DFT results

r2SCAN meta-GGA run on Ta (Im-3m), in compression along [110], other stresses relaxed finished: distance between the Ta-Ta neighbours that the load stretches most (at 10% compressive strain) = 3.516 Å, distance between the Ta-Ta neighbours that the load stretches most (at 11.2% compressive strain) = 3.561 Å, distance between the Ta-Ta neighbours that the load stretches most (at 12% compressive strain) = 3.600 Å, distance between the Ta-Ta neighbours that the load stretches most (at 12.5% compressive strain) = 3.628 Å, distance between the Ta-Ta neighbours that the load stretches most (at 13% compressive strain) = 3.655 Å, distance between the Ta-Ta neighbours that the load stretches most (at 14% compressive strain) = 3.719 Å